| Compound | Space group | Case | Method | Remark | Result |
|---|---|---|---|---|---|
| ordered Cs₀.₅K₀.₅MgSb₀.₇₅As₀.₂₅ | I4mm | - | DFT (r2SCAN) | - | hole mass (harmonic mean over directions) 0.560 m_e; shear modulus (Hill average) 11.95 GPa; Young's modulus (Hill average) 29.78 GPa; energy of mixing from CsKMg2Sb2 and CsKMg2As2 in the P4mm structure 10.86 meV/atom; Poisson's ratio (Hill average) 0.246; longitudinal speed of sound in a polycrystal 3.128 km/s |
| CsCd₄P₂Bi | C2/m | - | optPBE-vdW | - | density of states within about 0.4 eV of the Fermi level 0.135 states/eV per atom |
| LiO₃(1 0 0) | Imm2 | 5.4 Å film | hybrid DFT (HSE06) | doubtful: it includes the strain energy of another functional's geometry | surface energy 0.09 J/m2 |
| RhNi₃Al₄(1 1 0) | P4/mmm | 10.2 Å film | HSEsol | - | work function 4.92 eV |
| Sr2AlNbO6 | Fm-3m | Rb substituting for Sr, 1 in 8 | PET-OMat-S+D3(BJ) (machine-learned potential) | - | substitution energy 4.09 eV |
| PdCu | R-3m | - | DFT (PBEsol) | - | density of states within about 0.4 eV of the Fermi level 0.585 states/eV per atom |
| Nb₂Pt₉Al | P4/mmm | - | DFT (r2SCAN) | - | lattice constant a 3.947 Å; lattice constant c 11.86 Å |
| V₂Ir₃Zn | P4/mmm | - | rVV10 | doubtful: it includes the strain energy of another functional's geometry | formation energy -0.39 eV/atom |
| AgAu3Sn2S4Te2 | P1 | - | DFT (PBEsol) | - | mean distance from Au to its 4 nearest neighbours 2.628 Å |
| Zr₅Ga₂C₃ | C2/m | tantalum atom occupying a zirconium lattice site (site 1 of 3), 1 in 15 | hybrid DFT (HSE06) | - | density of states within about 0.4 eV of the Fermi level 0.238 states/eV per atom |
| RbCrCl₃ | C2/c | neutral chlorine vacancy (site 3 of 3), 40-atom cell, from the pure elements | r²SCAN+rVV10 | not the ground state; doubtful: it includes the strain energy of another functional's geometry | formation energy 3.65 eV |
| AsPTe₃ | C2/m | - | r²SCAN+D3(BJ) | - | volume 27.1 Å³/atom |
| Y₃RhPd₂Sn₃ | P31m | bismuth atom occupying a tin lattice site, 1 in 9 | mBEEF | - | density of states within about 0.4 eV of the Fermi level 0.462 states/eV per atom |
| CoTeMoO₆ | - | neutral molybdenum vacancy in a sheet, 36-atom cell | DFT (r2SCAN) | not the ground state | net spin moment of the cell 14 μB; largest spin moment on one atom 2.665 μB |
| La₄RhPd | P4/mcc | - | DFT (r2SCAN) | - | lattice constant a 7.208 Å; lattice constant c 6.657 Å |
| Co2Pd5AuNi6 | C2 | - | DFT (r2SCAN) | doubtful: it includes the strain energy of another functional's geometry | energy of mixing from CoPd3Ni3 and CoAu3Ni3 in the Imm2 structure -11.60 meV/atom |